{"formula": "tetragonal AlInAs2(112) [zincblende (110)]/tetragonal MnF2(100)", "xc": "r²SCAN+rVV10", "interfacial work of separation [J m⁻²]": 0.812, "minimum interfacial distance [Å]": 1.75, "potential step due to the interface dipole [eV]": -0.130}
{"formula": "trigonal CaCd2Sb2(0001)/cubic InP(110)", "xc": "r²SCAN+rVV10", "interfacial work of separation [J m⁻²]": 0.723, "minimum interfacial distance [Å]": 2.53, "potential step due to the interface dipole [eV]": -0.485}
{"formula": "hexagonal LaSeF(0001)/hexagonal CdSe(10-10)", "xc": "r²SCAN+rVV10", "interfacial work of separation [J m⁻²]": 0.728, "minimum interfacial distance [Å]": 2.73, "potential step due to the interface dipole [eV]": 0.0660}
{"formula": "Pnma Co2Si(100) on Cmc21 Y3GaO6(110)", "xc": "r²SCAN+rVV10", "remark": "this method failed a lab check: work of separation", "interfacial work of separation [J m⁻²]": 1.88}
{"formula": "Ruddlesden-Popper Ba2ZrS4(001)/monoclinic ScTaO4(010)", "xc": "r²SCAN+rVV10", "interfacial work of separation [J m⁻²]": 1.23, "minimum interfacial distance [Å]": 2.57, "potential step due to the interface dipole [eV]": -0.983}
{"formula": "fcc Pt(111)/bcc Ta(110)", "xc": "r²SCAN+rVV10", "interfacial work of separation [J m⁻²]": 5.97, "minimum interfacial distance [Å]": 2.53, "work function difference (Pt minus Ta) [eV]": 0.733}
{"formula": "AlB2-type ThNi2(0001)/cubic CsPbF3(100)", "xc": "r²SCAN+rVV10", "remark": "this method failed a lab check: work of separation", "interfacial work of separation [J m⁻²]": 2.05}
{"formula": "rhombohedral Bi2Se3(0001)/orthorhombic Ba2ZnSb2(110)", "xc": "r²SCAN+rVV10", "interfacial work of separation [J m⁻²]": 0.436, "minimum interfacial distance [Å]": 3.18, "potential step due to the interface dipole [eV]": 1.77}
{"formula": "hexagonal GaN(10-10)/tetragonal SnO2(110)", "xc": "r²SCAN+rVV10", "interfacial work of separation [J m⁻²]": 1.46, "minimum interfacial distance [Å]": 1.84, "potential step due to the interface dipole [eV]": -0.987}
{"formula": "orthorhombic HfSi2(021)/cubic SrMg(110)", "xc": "r²SCAN+rVV10", "interfacial work of separation [J m⁻²]": 1.86, "minimum interfacial distance [Å]": 2.61, "work function difference (HfSi2 minus SrMg) [eV]": 1.97}
{"formula": "tetragonal ScVO4(101)/GaSe(0001) [P6_3/mmc]", "xc": "r²SCAN+rVV10", "interfacial work of separation [J m⁻²]": 0.355, "minimum interfacial distance [Å]": 3.06, "potential step due to the interface dipole [eV]": 0.358}
{"formula": "cubic InP(111)B/rhombohedral Ga2O3(0001)", "xc": "r²SCAN+rVV10", "interfacial work of separation [J m⁻²]": 1.29, "minimum interfacial distance [Å]": 2.08, "potential step due to the interface dipole [eV]": -0.670}
{"formula": "cubic CaS(100)/cubic Si(100)", "xc": "r²SCAN+rVV10", "interfacial work of separation [J m⁻²]": 1.11, "minimum interfacial distance [Å]": 2.34, "potential step due to the interface dipole [eV]": -2.22}
{"formula": "tetragonal Rb2CaH4(001)/hexagonal MoTe2(0001)", "xc": "r²SCAN+rVV10", "interfacial work of separation [J m⁻²]": 0.245, "minimum interfacial distance [Å]": 3.65, "potential step due to the interface dipole [eV]": -0.580}
{"formula": "Td-WTe2(001)/rhombohedral LaSb5O12(10-11)", "xc": "r²SCAN+rVV10", "remark": "this method failed a lab check: work of separation", "interfacial work of separation [J m⁻²]": 0.349}
{"formula": "fcc Cu(110)/trigonal SrZn2P2(0001)", "xc": "r²SCAN+rVV10", "remark": "this method failed a lab check: work of separation", "interfacial work of separation [J m⁻²]": 2.25}